DFT results

- model native oxide of Cu: Cu2O(100), bridging OH coverage 5.6 per nm², reaction Ru(tmm)(CO)3 → Ru(tmm)(CO)2* + CO (Ru(tmm)(CO)3 = tricarbonyl(trimethylenemethane)ruthenium) at a full inhibitor layer of bis(dimethylamino)dimethylsilane (bound by SiMe2(NMe2)2 + H* → SiC4H12N* + C2H7N; 1.4 per nm²), less one molecule per cell,, surface cell area 1.43 nm²: r²SCAN+rVV10 (remark: an unconfirmed saddle) reacting Ru···O separation at the transition state 2.85 Å, reacting Ru···C separation at the transition state 3.16 Å
- substitutional K on the Ba site at the 180° domain wall lying in the (100) plane of tetragonal BaTiO3, film lattice parameters a and b pinned to SrTiO3, defect charge -1, on site (0, 0, 0) of the non-polar prototype cell, one defect in every 65 Å² of wall plane, wall held planar throughout its motion: HSE06 on r²SCAN+rVV10 geometries (remark: not checked against measurements; may not be converged with the cell's length) total barrier to moving the same area of domain wall with no defect present 0.413 eV
- the gas-phase dissociative ionization e⁻ + CuH(dmap) → Cu(dmap) + H⁺ + 2 e⁻, dmap: 1-dimethylamino-2-propoxo: PBE0-D3(BJ)//ωB97X-D3(BJ) (remark: not checked against measurements) thermochemical threshold at 0 K 16.01 eV
- reactant-complex minimum on the gas-phase potential energy surface for the protolysis TiBr4 + CH3CH(CH3)OH → Ti(CH3CH(CH3)O)Br3 + HBr, 2S+1 = 1: PW6B95-D3(BJ)//ωB97X-D3(BJ) (remark: not checked against measurements) 298 K enthalpy referenced to the isolated reactants -52.7 kJ/mol